Simulation summary

Ca2PtNi3 [R-3m] | LDA | D(E) averaged from about 0.4 eV below to about 0.4 eV above E_F 0.760 states/eV per atom